First-principles data

r²SCAN+rVV10 predicts that the etch step (*O)2SiF2 + HCl(g) + H2O(g) → (*O)SiClF2 + *OH + H2O(g) (HCl breaking the Si-O back bond, with H2O as the proton's relay; once the site has reacted with 1 HF) on amorphous SiO2 surface with 4.1 OH nm⁻² (bonded neighbors of one Si in the initial state: F (1.57 Å), F (1.58 Å), O (1.59 Å), O (1.61 Å), lateral cell area 1.45 nm²) (remark: one patch of a glass that a learned potential made; one site of one small amorphous model; the surface is metastable, as it has a lower form) has a ΔZPE of activation from the adsorbed state of 0.06 eV, a ΔZPE‡ (separated reactants → TS) of 0.20 eV, a zero-point correction to the co-adsorption energy of both molecules before reaction of 0.14 eV and a difference in zero-point vibrational energy between the separated products and the separated reactants of 0.12 eV.
r²SCAN+rVV10 predicts that rutile TiO2 with 1 Zn for Ti and 2 Sb for Ti in 8 formula units (lowest arrangement found, stress-free, space group Imm2) (remark: not checked against measurements) has a largest oxygen shift from the ideal position of 0.10 angstrom.
ωB97M-V//PBE0-D3(BJ) predicts that the gas-phase reaction La(iPr-amd)3 + H2O → La(OH)(iPr-amd)2 + HiPr-amd (iPr-amd: N,N'-diisopropylacetamidinato) (remark: not checked against measurements) has an enthalpy of reaction at 298 K of 26.9 kJ/mol, a free energy change ΔG for the reaction at 298 K, 1 bar of 2 kJ/mol, a free energy change ΔG for the reaction at 500 K, 1 bar of -16 kJ/mol and a free energy change ΔG for the reaction at 700 K, 1 bar of -34 kJ/mol.
ωB97M-V/C-PCM//B3LYP-D4 gives the aqueous oxidation of the Si-H bond of Si(OSiH3)3-H (a cluster model of silicon's native oxide) by HOCl (3 further explicit waters, etchant at 1 mol/L, multistep oxidation) (remark: this method missed its lab check; the change with temperature is unreliable) a log10 of the per-bond transition state theory rate in s⁻¹ at 80 °C in 1 M etchant of -8.6.
PBEsol ΔSCF on r²SCAN+rVV10 geometries predicts that a Cl atom (bonded to Al, and to Hf of the surface) of intact adsorbed AlCl3 on amorphous HfO2 surface at a coverage of 6.7 OH per nm² (coverage 0.84 × 10¹⁴ cm⁻²) (remark: its lab check passed, but had no case like this; one small patch, and a learned potential made the glass; a bond of the surface opens) has a Cl 2p3/2 core-electron binding energy (CEBE) from the adsorbate-free substrate's vacuum level on a scale anchored to one measured line of 203.72 eV.
optB88-vdW//rev-vdW-DF2 gives the reaction CNC(CH3)NC* → CNC(CH2)NC* + H* on Co(0001) (remark: not checked against measurements) a ΔE_r (each adsorbed species calculated separately) of 0.64 eV.
PW6B95-D3(BJ)//ωB97X-D3(BJ) gives gaseous RhHCl2 a S–T gap (E_singlet − E_triplet) of 12.0 kJ/mol.
PBE0-D3(BJ) predicts that gaseous BiCl2(OiPr) has a Bi-Cl bond length (central atom to ligand) of 2.440 angstrom, a Bi-O bond length (central atom to ligand) of 2.021 angstrom, an IAO atomic charge at the Bi center of 1.26 e and a QTAIM charge on the central Bi of 1.66 e.